We ran HSE on the O-Sc pair (OC–ScSi) in 4H-silicon carbide (hk configuration, C(h) and Si(k) sites, total magnetic moment 0 μ_B for q = +1 and 1 μ_B for q = 0) and found that its charge-state transition level (+/0) referenced to the VBM is 2.50 eV and its charge-state transition level (+/0) under the CBM is 0.64 eV.
When the reaction W-O + H2 → W-H + H-O of one molecule with one W-O bond in WO<sub>3</sub> (amorphous) (TS structure for a 1.83 Å scissile bond chosen as representative, where the attacked tungsten has 6 O ligands and the leaving oxygen binds 2 W at 112° to the bond) is calculated with r²SCAN+rVV10 (remark: a learned potential made the glass; its cells are open ones, with large voids; reducing the cations instead may be far more favourable; the attacked bond doesn't fully break), the net Bader charge of the tungsten atom under attack is 2.89 e, the Bader effective charge of the departing O atom is -1.15 e, the Bader charge on the attacking H atom of the molecule is -0.28 e and the transferred-H Bader charge is 0.43 e.
When the ligand transfer F* + SnCl4 → Cl* + SnFCl3, which hands Cl to a top Al atom (originally bonded to 6 F) on α-AlF3(01-12) at its sixfold site (1.92 nm² cell) is calculated with ωB97M-V//r²SCAN+rVV10 (remark: r2SCAN+rVV10 missed its lab check on barriers; a higher saddle may lie on the way; a lower path may exist; the saddle may be that of another motion), the ΔE‡ relative to the adsorbed state is 1.21 eV, the ΔE<sub>TS</sub> (relative to the separated reactants) is -0.16 eV, the E<sub>TS</sub> − E<sub>products</sub>(ads) is 1.16 eV and the effective barrier including desorption, defined as the largest rise from any state to a later state is 2.04 eV.
We ran r²SCAN+rVV10 on initially bare HfO<sub>2</sub>(-111) (monoclinic phase) + 3.1 HCl/nm² adsorbed (surface unit cell of 1.31 nm²) (remark: a rebuilt layer, which a real surface needn't reach; from a provisional projection) and found that its average ICOHP of the Cl-Hf bonds for added Cl coordinated to 1 Hf is -3.76 eV and its ⟨ICOBI⟩(Cl–Hf), added Cl, CN_Hf = 1 is 0.58.
We ran DD-PBE0 on HSE06 geometries on the In-Mn pair (InGa–MnGa) in gallium nitride (charge +1, spin 3/2, about C1 symmetry, nucleus: Ga with 4 N at 1.93 to 2.01 Å, 3.18 Å from the atom with the most spin) (remark: the isotropic part lacks core polarization) and found that its A<sub>iso</sub>(⁶⁹Ga) is 17.7 MHz and its Ga-69 dipolar hyperfine constant A<sub>dip</sub> (A∥ = A<sub>iso</sub> + 2A_dip) is 1.11 MHz.
We ran ωB97M-V//ωB97X-D3(BJ) on the formation of Ir(CO)<sub>4</sub> and HCl from IrH(CO)<sub>4</sub> and a free Cl atom via gas-phase abstraction (remark: this method missed its lab check on transition metals' reaction enthalpies; strong spin-orbit coupling is left out) and found that its ΔH of reaction at 298 K is -118.5 kJ/mol, its Gibbs free energy of reaction at 100 °C and 1 bar is -126.4 kJ/mol, its Gibbs free energy of reaction at 200 °C and 1 bar is -128.4 kJ/mol, its Gibbs free energy of reaction at 300 °C and 1 bar is -130.3 kJ/mol and its Gibbs free energy of reaction at 400 °C and 1 bar is -132.1 kJ/mol.
We ran GGA-PBEsol on O diffusion along the Σ7 (0001) twist grain boundary in hcp Ru (remark: the same calculation in r2SCAN missed its lab check) and found that its O interstitial migration barrier along [3-1-20] is 1.39 eV and its O interstitial migration barrier along [-15-40] is 1.39 eV.
When S on N's site at the threading screw (c-type) dislocation in AlN in P63mc (Burgers vector [0001], line along [0001], lowest core structure found, one defect per 10.0 Å of line) is calculated with r²SCAN, the nearest-neighbour distance of S in the bulk, charge state +1 is 2.21 angstrom and the Löwdin atomic charge on S in the bulk (q = +1) is -0.24 e.
We ran GGA-PBEsol on the band of the rock of CH2 bonded to C and Zn (mixed with the rock of CH3 bonded to C; one mode per cell) at the reacting site after the step Hf-O-H* + ZnEt2 → Hf-O-ZnEt* + C2H6 (earlier: HfCl4 binds at O-H and loses Cl as HCl, then H2O replaces the grafted group's Cl with OH, releasing HCl (three times)) on α-cristobalite SiO2(101) with 4.9 single silanols per nm² (1.6 nm² cell) (remark: not checked against measurements; another conformer than in r2SCAN+rVV10; the product may have lower forms; rough, from few k-points) and found that its IR intensity per cell summed over both in-plane directions is 27 km/mol.
We ran rev-vdW-DF2 on an ordered monolayer of the amine C6H7N (R-NH2 → RNH2*, R = phenyl) on bare (100)-oriented ZrN surface (molecules packed at 3.82 per nm², 2 to a cell) (remark: this kind of calculation missed its lab check; such tilts were far too large) and found that its average tail tilt angle from the surface normal is 54.5 °.
When an O atom (neighbours Zn at 1.90 Å (which has 3 O), Zn at 1.95 Å (4 O), Zn at 1.98 Å (4 O), Zn at 2.04 Å (4 O); 2.84 Å from the defect) at interstitial H (charge -1; as H on metal; nearest metals Zn at 1.6 Å, Zn at 1.7 Å, Zn at 2.8 Å, Zn at 2.8 Å and Ga at 2.9 Å) in amorphous In-Ga-Zn-O (In:Ga:Zn = 1:3:6) is calculated with HSE06 ΔSCF on r²SCAN geometries (remark: not checked against measurements; a learned potential made the glass; usually not the lowest form at this charge; includes a lasting rearrangement of the glass; without the cell's charged background, about 0.2 eV higher per unit of positive charge), the O 1s BE shift vs. mean O BE of the defect-free film is -0.90 eV.
When layered hexagonal (held flat) ZnO with Hf on 4.17% of the cation sites and compensating vacancies on 4.17% of the cation sites (stress-free, one quasi-random Zn44Hf2O48 cell) is calculated with r²SCAN+rVV10, the ECN(Zn) is 4.3, the average bond length l<sub>av</sub> of Zn is 2.019 angstrom, the ECN(Hf) is 4.5, the average bond length l<sub>av</sub> of Hf is 2.002 angstrom, the ECN(O) is 4.2 and the average bond length l<sub>av</sub> of O is 2.019 angstrom.
We ran transition-state theory on PBEsol with r²SCAN+rVV10's prefactor on a single Mn adatom at a B step (with a triangular microfacet) of Re(0001) (remark: the same calculation in r2SCAN+rVV10 missed its lab check on barriers; only a scale, as the barrier is under 3 kT) and found that its hop frequency per pathway on the terrace at 100 °C is 1.3e+11 s⁻¹, its hop frequency per pathway on the terrace at 250 °C is 2.7e+11 s⁻¹ and its hop frequency per pathway on the terrace at 400 °C is 4e+11 s⁻¹.
When a Cl atom (bonded to Si, and to Zn of the surface) of intact adsorbed SiH2Cl2 on ZnO(0001) (wurtzite, hydroxylated, 5.6 bridging OH/nm²) (at a coverage of 0.92/nm²) is calculated with r²SCAN ΔSCF on r²SCAN+rVV10 geometries (remark: its lab check passed, but had no case like this; the slab has an unscreened polarization field; the slab's own field lowers the top's lines by roughly 0.2 eV against the substrate's; at best metastable, as a reacted form is lower; a bond of the surface opens), the Cl 2p3/2 core-level binding energy (CLBE, from the surface's pre-adsorption vacuum level, aligned to one measured peak) is 203.10 eV.
We ran HSE06 on r²SCAN geometries on a Zn atom (bonded to 4 O and 1 H; to 4 O without the defect; 1.77 Å from the defect) at two interstitial H from a split H2 (charge 0; as one H on metal and a hydroxyl; the metals nearest to either H are Zn at 1.7 Å, Zn at 1.8 Å, In at 2.7 Å, Zn at 2.7 Å and Zn at 2.7 Å) in amorphous In-Ga-Zn oxide (In:Ga:Zn = 5:1:6) (remark: such values missed their lab check; a learned potential made the glass; the sign means little, as η is near 1) and found that its ⁶⁷Zn quadrupolar coupling constant C_Q is 7.2 MHz.
We ran DD-PBE0 on HSE06 geometries on the Sr-vacancy pair (SrHf–VO) in ordered Hf<sub>0.5</sub>Zr<sub>0.5</sub>O<sub>2</sub> in Pc, No. 7 (polar orthorhombic phase, Hf and Zr in alternate (001) planes, charge -1, spin 1/2, on the O site with 2 Hf and 1 Zr at a mean 2.11 Å, about C1 symmetry, nucleus: O with 2 Hf at 2.09 to 2.33 Å and 2 Zr at 2.16 to 2.24 Å, 2.24 Å from the atom with the most spin) and found that its a<sub>iso</sub>(¹⁷O) is -14.9 MHz, its ¹⁷O anisotropic hfi parameter (A∥ − a)/2 is -4.89 MHz and its spin-up minus spin-down electron count in the atom's Voronoi cell is 0.079 electrons.